Computed values

formula  system  functional  remark  result
the reaction (CH3)2NNH2* → N(CH3)2* + NH2* on Mo(110) precovered with 2.7 CH2CHCH2 per nm²  1.12 nm² cell  harmonic transition-state theory on optB88-vdW//rev-vdW-DF2  the same calculation in rev-vdW-DF2 missed its lab check on clean surfaces' barriers; the layer rearranges into a higher form than its reference, and a lower one may exist; may be too fast, as any rise to the separated fragments isn't counted  log10(kf/s⁻¹) at 200 °C 10.4; log10(kf/s⁻¹) at 300 °C 10.8; log10(kf/s⁻¹) at 400 °C 11.1
Ir(CH2CHCH)(CO)3(ads) → Ir(CO)3(ads) + CH2CHCH(ads) on Ir(100)  -  harmonic transition-state theory on RPBE//rev-vdW-DF2  -  log10(kf/s⁻¹) at 200 °C 11.5; log10(kf/s⁻¹) at 300 °C 11.8; log10(kf/s⁻¹) at 400 °C 11.9; base-10 logarithm of the per-site reverse rate constant in s⁻¹ at 300 °C and unit coverages 7.7
Rh(CH2CHCH2)(CO)2* dissociation into Rh(CO)2* and CH2CHCH2* on H-precovered Rh(211) (11.2 H/nm²)  supercell area of 1.07 nm²  harmonic transition-state theory on rev-vdW-DF2  this method missed its lab check on clean surfaces' barriers; may be too fast, as any rise to the separated fragments isn't counted  log10(kf/s⁻¹) at 200 °C 8.8; log10(kf/s⁻¹) at 300 °C 9.6; log10(kf/s⁻¹) at 400 °C 10.2; log10 of the reactive uptake coefficient at 300 °C, excluding site blocking by the layer 0.0
reaction Ru(Me-amd)2(CO)2* + O* → Ru(Me-amd)2(CO)* + CO2* on Ru(0001)  Me-amd: N,N'-dimethylacetamidinate  harmonic transition-state theory on optB88-vdW//rev-vdW-DF2  the same calculation in rev-vdW-DF2 missed its lab check on barriers; the saddle is only one stage's, and another may be higher; a lower path, on which other bonds change too, may exist; the barrier may be far too high, as the path may not begin at the reactant's lowest pose; DFT didn't follow the whole path  log10 of the forward rate constant in s⁻¹ at 200 °C, per site at unit coverages -10.1; log10 of the forward rate constant in s⁻¹ at 300 °C, per site at unit coverages -5.9; log10 of the forward rate constant in s⁻¹ at 400 °C, per site at unit coverages -3.1